Calculated properties

According to harmonic transition-state theory on RPBE//rev-vdW-DF2, adsorbed CH$_{3}$CCH$_{3}$ → adsorbed CH$_{3}$CCH$_{2}$ + adsorbed H on θ-CuAl$_{2}$(101) with Al/Cu termination has a log10(k$_{f}$/s⁻¹) at 200 °C of 2.9, a log10(k$_{f}$/s⁻¹) at 300 °C of 4.7, a log10(k$_{f}$/s⁻¹) at 400 °C of 5.9 and a log10 of the backward rate constant in site⁻¹ s⁻¹ at 300 °C and unit coverages of 3.4. According to PBEsol (partly with r2SCAN force constants) + T-matrix and Boltzmann transport, C$_\text{Se}$ in zinc-blende ZnSe (1×10²⁰ cm⁻³ of defects in the -2 charge state, neglecting phonon-carrier scattering) (remark: the same calculation in r2SCAN missed its lab check on dopants that give free carriers; the defect's scattering is probably a little low) has a lattice thermal conductivity κ$_{L}$ at 300 K including only the force-constant perturbation of the defect of 14.8 W m-1 K-1. According to HSE06 ΔSCF on r2SCAN geometries, the Be$_\text{Ga}$-Si$_\text{Ga}$ associate in wurtzite GaN (charge 0, atom: Be with 4 N at 1.77 to 2.02 Å, part of the defect) (remark: such values missed their lab check, which had only other elements) has a Be 1s BE shift referenced to the beryllium-on-gallium defect with charge -1 of 0.63 eV. According to PBEsol, the band of the rock of CH3 bonded to Si (mixed with the antisymmetric Si-C stretch of CH3 bonded to Si; the 3rd highest in wavenumber of 3 such; 3 modes per cell) at the reacting site after the step SiMe3(NMe2) → SiMe3* + NMe2* on Mo(110), with half a layer of O in threefold hollows (2×1) (1.1 nm² cell) (remark: not checked against measurements; the product may have lower forms) has an infrared intensity per cell for polarization perpendicular to the surface of 0.0 km/mol. At the PBEsol with a finer k-mesh on r2SCAN+rVV10 geometries level, tetragonal (P4mm) PbTiO$_{3}$(001) sandwiched between short-circuited Cr(001) electrodes (16 cation planes thick, ending in TiO2 below and PbO above, bcc Cr strained to fit the film, abrupt single-domain model, polarized away from the top interface) (remark: the same calculation in HSE06 missed its lab check; sensitive to the k-mesh; carriers spilled into the film in r2SCAN+rVV10, so barriers and fields reflect a pinned band edge, not the interface) shows an n-type SBH (polarization away from the interface) of -0.04 eV, an electron injection barrier at the electrode to which the polarization points of -0.19 eV, a hole barrier Φ$_{h}$ at the interface with negative bound polarization charge of 1.71 eV and a p-type SBH (polarization into the interface) of 1.87 eV. According to HSE06, the S$_\text{Ge}$-Sn$_\text{Ge}$ associate in α-Ge (ground-state configuration in each charge state) has an Ω$_{rel}$ at q = 0 of 12.0 Å3, a biaxial strain coefficient of the defect formation energy ((001) plane, tensile positive), lowest value over all orientations, charge state 0 of -84 meV/%, a (dE_f/dε_∥)_max over orientations, (001) biaxial strain, tension positive, q = 0 of -43 meV/%, a strain derivative of the defect formation energy for uniaxial stress along [110] (tensile strain positive), charge state 0, minimum over defect orientations of -89 meV/% and a strain derivative of the defect formation energy for uniaxial stress along [110] (tensile strain positive), charge state 0, maximum over defect orientations of 7 meV/%. At the HSE06-D3(BJ) on r2SCAN+rVV10 geometries level, one S atom on free-standing monolayer 1H-WS2 with two S vacancies, one in each face and as close as they can be (at the transition state for passing through) (remark: bonds of the sheet break open; changing places with one of the sheet's atoms may be far easier) shows a total spin moment M$_{s}$ of 2 Bohr magnetons and a calculated E$_{g}$ at Γ (79-atom periodic sheet) of 1.65 eV. At the one-shot HSE06 on r2SCAN+rVV10 orbitals and geometries level, a free-standing (-111) film of 6 cation layers cut from monoclinic (P21/c) ZrO2 (bare, doped with 1 Y for Zr and 1 interstitial H per 44 Å² cell, dopants in the outermost cation layer) (remark: not checked against measurements) shows an Y incorporation energy (sources: bixbyite Y$_{2}$O$_{3}$ and H$_{2}$O, sink: monoclinic ZrO$_{2}$) of -1.460 eV per Y.